DFT results

gas-phase dissociation SiMe2F⁺ → SiMeF⁺ + CH3; ωB97M-V//ωB97X-D3(BJ) (remark: not checked against measurements); energy change on dissociation at 0 K 4.41 eV
hydroxylated m-HfO2(-111) with 2.3 terminal and 2.3 bridging OH groups per nm², band of the O-H stretch of hydrogen-bonded OH bonded to two Hf (the lower in wavenumber of 2 such; one mode per cell) at the reacting site after the step O-H* + MoO2Cl2 → O-MoO2Cl* + HCl, supercell cross-section 1.3 nm²; DFT (PBEsol) (remark: not checked against measurements; the product may have lower forms); absolute IR intensity A per cell (E-field perpendicular to the surface) 24 km/mol
inward diffusion of O at the Si-terminated IrSi(011) surface, axes b < a < c, 1.3 O atoms/nm², from its most stable site up to 2.15 Å deep to that 2.15 to 4.3 Å deep; r²SCAN+rVV10 on rescaled rev-vdW-DF2 geometries (remark: not checked against measurements); overall energy barrier without zero-point correction 0.91 eV
a free-standing (111) film of 5 cation layers cut from non-polar orthorhombic (Pbcn) Hf0.5Zr0.5O2, indexed on a 4.9 × 5.7 × 5.2 Å cell, Hf and Zr in alternate planes, with 2 H2O taken up on each face per 48 Å² cell; r²SCAN+rVV10 (remark: not checked against measurements); E_form from bulk monoclinic P21/c and free molecular H2O at 0 K 238.3 meV per cation; ΔE_bulk of the parent phase relative to the m-phase (P21/c) 131.9 meV per cation
Zn+V co-substituted AlN in the zinc blende structure (cation site fractions: Zn 25%, V 12.5%), fully relaxed Al30Zn12V6N48 supercell, one special quasi-random structure; HSE06 on r²SCAN+rVV10 geometries (remark: this method missed its lab check); computed energy band gap (counting any defect levels) 1.3 eV
NH2NH(ads) on Ir(111) (1.9 CH3C5H4/nm² preadsorbed), cell cross-section 1.61 nm^2; rev-vdW-DF2; net adsorbate charge (Bader partitioning of the electron density) -0.18 e; ΔWF on adsorption -0.50 eV; highest harmonic wavenumber of the adsorbate 3350 cm^-1
amorphous InGaO_x (In/Ga = 3/1), O atom (bonded to 3 In; 3.99 Å from the defect) at an O vacancy (charge +2; the missing O was bonded to 4 In; nearest metals In at 2.0 Å, In at 2.2 Å, In at 2.3 Å, In at 3.0 Å and Ga at 3.2 Å); LAK on r²SCAN geometries (remark: such values missed their lab check; a learned potential made the glass); electric quadrupole coupling constant C_Q of the O-17 nucleus 3.73 MHz
4H-SiC, Pb replacing Si, 4H structure, h site of the Si sublattice, 1e20 uncharged defects per cm³, mean over all directions; HSE06 (partly with r²SCAN force constants) + T-matrix and Boltzmann transport (remark: the same calculation in r2SCAN missed its lab check; from a small supercell, whose images affect the defect strongly); lattice thermal conductivity κL at room temperature in the mass-only approximation for defect scattering 139 W/mK; lattice thermal conductivity κL at room temperature including only the force-constant perturbation of the defect 347 W/mK
complexation equilibrium [Cd(H2O)7]²⁺ + C6H4O2²⁻ ⇌ [Cd(C6H4O2)(H2O)3] + 4 H2O in water, ligand, in any protonation state: catecholate; LC-ωPBE-D3(BJ)/SMD//B3LYP-D4 with no outer waters (remark: the same calculation in ωB97M-V/SMD missed its lab check; the method's mean absolute error on like measurements is 8.8 log units); log10 K_assoc at T = 25 °C 24.4
dissociative ionization of gas-phase AsO2Br by electron impact to give AsO2⁺ + Br + 2e⁻; r²SCAN-D4//ωB97X-D3(BJ) (remark: not checked against measurements); thermochemical onset at 0 K 12.96 eV
bare GaAs (001) face with the α variant of the centered 4×4 reconstruction, neutral Si atom on Ga's site, periodic surface cell, 1.28 nm²; HSE06-D3(BJ)//r²SCAN+rVV10 (remark: r2SCAN+rVV10 missed its lab check; the reference has a trapped carrier, so it depends on that one's depth); E_seg, 9th → 1st (outermost) layer (negative if favorable) -0.51 eV; segregation energy from the ninth atomic layer to the third atomic layer (negative if favourable) -0.79 eV; segregation energy from the ninth atomic layer to the fifth atomic layer (negative if favourable) -0.36 eV; segregation energy from the ninth atomic layer to the seventh atomic layer (negative if favourable) -0.20 eV
the gas-phase reaction AuCl(thf) → AuCl + THF, thf: tetrahydrofuran; a collision-limit estimate on CCSD(T)//PBE0-D3(BJ) (remark: not checked against measurements); upper bound on log10(k∞/s⁻¹) at 200 °C 2.1; upper bound on log10(k∞/s⁻¹) at 300 °C 4.8; upper bound on log10(k∞/s⁻¹) at 400 °C 6.7